crystal	symmetry	case	functional	remark	result
gas-phase reaction SiH2(NMe2)2 + HF → SiH2F(NMe2) + HNMe2	-	-	PBE0-D3(BJ)	not checked against measurements	enthalpy change of the reaction at 298 K -78.4 kJ/mol; entropy of reaction at 298 K and 1 bar 28 J/(mol K)
H-terminated Si(110) (one H per top-layer Si atom)	-	reaction Si-H* + SiH3Me → Si-SiH2Me* + H2 (SiH3Me = methylsilane), 1.25 nm² of surface per supercell	optB88-vdW//r2SCAN+rVV10	not checked against measurements	reaction energy from the separated reactants to the adsorbed products -0.18 eV; reaction energy to the fully separated products, referenced to the separated reactants -0.11 eV; energy of desorption of the volatile product 0.07 eV
S at the fcc Rh Σ9 (221)[1-10] symmetric tilt GB	-	areal solute density 1/0.87 nm⁻²	RPBE	only its sign in r2SCAN was checked against measurements	Δ(2γ_int) per solute atom in the Rice-Wang model, solute at its most stable site on either fracture surface (negative = embrittling) -1.88 eV
clean Si(001)-(2×1)	-	reaction BH3(g) → BH2* + H* (dissociative adsorption; BH2 goes to the Ge atom and H to the Si atom) at the two atoms of one dimer (bare Si and bare Ge), slab model with a 2.36 nm² lateral cell	r2SCAN+rVV10	not checked against measurements	ΔE_ads before reaction (negative if bound) -1.85 eV
a 4-atom In cluster on α-cristobalite SiO2(101) with 4.9 F per nm²	-	unreacted with the surface	HSE06+D3(BJ)//r2SCAN+rVV10	the same calculation in r2SCAN+rVV10 missed its lab check	energy of the heaped or upright form less the flat-lying form 0.16 eV
Sr-Ti co-doped h-BN-like GaN (12.5% Sr, 12.5% Ti of cation sites), constrained to be planar	-	0 GPa, Ga36Sr6Ti6N48 quasirandom supercell, single configuration	PBEsol	not checked against measurements	relative energy (wurtzite phase = 0) 325.4 meV per formula unit
cubic diamond (C)	-	oxygen–vacancy pair, net charge 0, S = 1 spin state, roughly trigonal (C_3v)	PBEsol on HSE06 geometries	-	N↑ − N↓ summed over all C atoms 1.99 electrons; N↑ − N↓ summed over all O atoms 0.01 electrons
rearrangement of adsorbed Ta(NH3)Cl to adsorbed Ta(HCl)(NH2) on the N-terminated (10-11) surface of ε-TaN	-	-	RPBE//rev-vdW-DF2	this method puts whole depositions too far uphill	reaction energy relative to isolated adsorbed species, without coadsorbate interactions 1.70 eV
the reaction Mo((CH3)3CN)(NH3)* → Mo((CH3)3CN)(NH2)* + H* on Mo/N-terminated β-Mo2N(001)	-	-	harmonic transition-state theory on optB88-vdW//rev-vdW-DF2	the same calculation in rev-vdW-DF2 missed its lab check on barriers; the program warned about an electronic state	lg(k_fwd/s⁻¹) at 200 °C 10.7; lg(k_fwd/s⁻¹) at 300 °C 11.0; lg(k_fwd/s⁻¹) at 400 °C 11.2; log₁₀(k_−1/s⁻¹), reverse step, per site with θ = 1 for each reacting adsorbate, T = 300 °C -2.1
wurtzite AlN with 25% Zn and 25% Ti on the cation sublattice	-	0 GPa, Al24Zn12Ti12N48 quasirandom supercell, single configuration	HSE06	-	vL along c at constant D 8.34 km s⁻¹
(In, Sb) co-doped anatase TiO2 (2 In_Ti + 2 Sb_Ti in 8 f.u.)	-	lowest in energy of the arrangements tried, cell shape and volume relaxed, space group P2221	HSE06 on r2SCAN+rVV10 geometries	not checked against measurements	computed band gap 4.5 eV
amorphous InGaZnO4 of low density (5.24 g/cm³)	-	O atom (bonded to 2 In and 1 Zn at 1.92 to 2.14 Å), defect-free, quenched sample 7	r2SCAN	such values missed their lab check; a learned potential made the glass	electric quadrupole coupling constant C_Q of the O-17 nucleus 4.43 MHz; asymmetry ηQ of the quadrupole coupling tensor 0.31
I in place of one Zr atom 4.3 Å below the Si-terminated ZrSi2(021) surface	-	axes c < a < b, I relaxes off the site	r2SCAN+rVV10 on rescaled rev-vdW-DF2 geometries	the same calculation in rev-vdW-DF2 missed its lab check on pure metals	substitution energy ΔE_sub (I source: HI gas minus 0.5 H2, Zr sink: solid Zr) 6.83 eV
initially bare Cu(100), after adsorbing 3.9 I per nm²	-	removal of one surface atom as CuI2(g), 1.01 nm² cell	RPBE//r2SCAN+rVV10	not checked against measurements; an upper bound	ΔE_rem (minimum over sites found, any ligands supplied by the surface) 3.38 eV
gas-phase reaction InMe2Cl + H2O → InMeCl(OH) + CH4	-	-	transition-state theory on PBE0-D3(BJ)	not checked against measurements; the barrier from the reactants' complex may be much higher	log10 of the reaction frequency per molecule (s⁻¹) in 100 Pa of co-reactant at 200 °C -3.0; log10 of the reaction frequency per molecule (s⁻¹) in 100 Pa of co-reactant at 300 °C -2.0; log10 of the reaction frequency per molecule (s⁻¹) in 100 Pa of co-reactant at 400 °C -1.2
gas-phase dissociative ionization e⁻ + MoCpCl(CO)3 → MoCp(CO)3⁺ + Cl + 2 e⁻	-	-	PBE0-D3(BJ)//ωB97X-D3(BJ)	not checked against measurements	thermochemical reaction threshold ΔE(0 K) 10.44 eV
OH-terminated m-ZrO2(001) (7.5 bridging OH nm⁻²)	-	surface O atom (bonded to 2 Zr, and to Hf of the adsorbate; 0.3 Å below the adsorbate-free surface's top heavy atom) beside the adsorbed product of the step O-H* + HfCl4 → O-HfCl3* + HCl, coverage = 0.93/nm2	r2SCAN on r2SCAN+rVV10 geometries	the product may have lower forms	Bader effective charge of oxygen in the ground state -1.30 e; QTAIM charge of O in the presence of the core hole, including the hole's charge -0.80 e
amorphous In-Ga-Zn oxide (In:Ga:Zn = 5:1:3)	-	O atom (bonded to 4 In; 3.72 Å from the defect) at an O vacancy (charge +2; the missing O was bonded to 1 Ga and 2 Zn; nearest metals Zn at 2.4 Å, Zn at 2.5 Å, Ga at 2.7 Å, In at 2.9 Å and Ga at 3.4 Å)	LAK on r2SCAN geometries	such values missed their lab check; a learned potential made the glass	electric quadrupole coupling constant C_Q of the O-17 nucleus -1.59 MHz
the reaction AlH2Cl* → AlH2* + Cl* on Al/Co-terminated CoAl(110)	-	-	rev-vdW-DF2	this method missed its lab check	transition-state energy relative to the adsorbed reactant 0.89 eV; ETS relative to the gas-phase reactant -2.64 eV
H⁺-consuming complexation of aqueous [Hf(OH)4(H2O)2] by CH3O3S⁻ yielding [Hf(CH3O3S)(OH)3(H2O)2] and H2O	-	ligand, in any protonation state: methanesulfonate	r2SCAN-D4/SMD//B3LYP-D4 with 12 explicit outer waters	not checked against measurements, and ωB97M-V/SMD's mean absolute error on binding constants is 1.8 log units	log K at 25 °C 3.4
Y2Rh3Sn5	Cmc21	structure optimized with r2SCAN, axes chosen so that b > c > a	r2SCAN+SOC + Boltzmann transport with a constant relaxation time	the same calculation in r2SCAN missed its lab check on Hall coefficients for a constant mean free path; so anisotropic that a polycrystal's value can lie far from the mean	low-field Hall coefficient R0 for H ∥ a at T = 295 K 7.80 ×10⁻¹⁰ m³/C; initial slope dρ_H/dB of the ordinary Hall resistivity for B ∥ b at 295 K (negative if electron-like) 3.42 ×10⁻¹⁰ m³/C; low-field ordinary RH (295 K, H ∥ c) 6.02 ×10⁻¹⁰ m³/C; low-field ordinary Hall constant at 295 K, averaged over field directions (positive if hole-like) 5.75 ×10⁻¹⁰ m³/C
gaseous GaMe2(dmae)	-	dmae: 2-dimethylaminoethoxo	PBE0-D3(BJ)	-	molecular dipole moment 4.63 D; highest occupied molecular orbital (HOMO) energy -6.31 eV; computed HOMO-LUMO energy gap 5.91 eV; E_ZPVE 569.9 kJ/mol; S⦵(298 K) 467 J/(mol K); harmonic wavenumber of the strongest infrared band 1159 cm⁻¹
pseudomorphic Pd/Fe(100)	-	-	r2SCAN+rVV10	-	ε∥ vs. own fcc (100) (+ tensile, − compressive) 3.8 %
the reaction SiClN(C(CH3)(NCH(CH3)2))(CH(CH3)2)* → SiN(C(CH3)(NCH(CH3)2))(CH(CH3)2)* + Cl* on Ni-terminated δ-Ni2Si(100) (axes b < a < c)	-	-	rev-vdW-DF2	not checked against measurements; the surface itself rearranges	reaction energy relative to isolated adsorbed species, without coadsorbate interactions -0.23 eV
the W-terminated WC-type WC(0001) / fcc Rh(111) junction	-	listed from the bottom up, matched at 13:16 surface cells, strained by up to 1.2%, each crystal's close-packed rows turned from the last one's by 14°	r2SCAN	this method missed its lab check; an idealized interface; it has moments that may be an artifact; a lower structure may exist	Wad (Rh on WC) 5.22 J/m2
chlorine incorporated in place of oxygen in an amorphous In-Ga-O network (In-to-Ga ratio of 2 to 1)	-	EF = E_CBM, μ referenced to ½Cl2 and ½O2	DD-PBE0	a learned potential made the glass; not checked against measurements; some sites trap no further electrons; some of its traps are shallow in r2SCAN, and may ionise in a larger cell	σ of the defect formation energy E^f over all sampled sites for q = -1 0.63 eV
LaAuIn	P-62m	cell and coordinates from the r²SCAN meta-GGA	LAK + Boltzmann transport with a constant mean free path	the same calculation in r2SCAN missed its lab check; so anisotropic that a polycrystal's value can lie far from the mean	single-band carrier concentration at 295 K from the absolute value of the mean RH 0.834 ×10²² cm⁻³; Hall mobility μH at 295 K per nanometer of mean free path 2.65 cm² V⁻¹ s⁻¹
amorphous HfO2 with 6.7 OH per nm²	-	(cyclopentadienyl)tris(dimethylamido)hafnium adsorbed on a full inhibitor layer of isopropanol (bound by iPrOH + OH* → C3H7O* + H2O; 5.0 per nm²), 1.19 nm² cell, gas at 10 Pa	transition-state theory on rev-vdW-DF2//r2SCAN+rVV10	not checked against measurements; one patch of a glass that a learned potential made; with estimated vibrations	log10 θeq of the intact molecule at 250 °C, neglecting reactions -9.4
the aqueous conversion of [Pb(HPO4)(H2O)3] (distorted pyramidal, with the ion at the apex, singlet, ligand bound by 1 phosphoryl O, protonated at phosphoryl O) to [Pb(HPO4)(H2O)4] (square pyramidal, singlet, ligand bound by 1 phosphoryl O, protonated at phosphoryl O)	-	balanced by liquid water; ligand, in any protonation state: phosphate	ωB97M-V/SMD//B3LYP-D4 with no outer waters	not checked against measurements	standard Gibbs free energy change at 25 °C 11.7 kJ/mol
gas-phase ligand-exchange TS for ZrCl4 + SiH2I2 → ZrCl3I + SiH2ClI	-	via the spin-singlet route	ωB97X-D3(BJ)	-	imag. freq. (abs. value) 116 cm⁻¹; Hirshfeld fragment charge (first reactant) -0.06 e
clean Si(001)-(2×1) with one subsurface As atom just below the reaction site	-	reaction PH3(g) → PH2* + H* (dissociative adsorption) at the two atoms of one dimer (bare Si and bare Si), slab model with a 2.36 nm² lateral cell	transition-state theory on HSE06-D3(BJ)//r2SCAN+rVV10	r2SCAN+rVV10 missed its lab check on barriers; its electronic state is in doubt	base-10 logarithm of the rate constant (s⁻¹) at 1000 °C, with the adsorbed state as the initial state 9.4
Hf	P63/mmc	copper diffusing by the vacancy mechanism, substitutional on the Hf site, paired with V_Hf	r2SCAN	this method missed its lab check on differences between solutes	Q with thermal equilibrium vacancies 3.24 eV; Q at fixed vacancy concentration 0.72 eV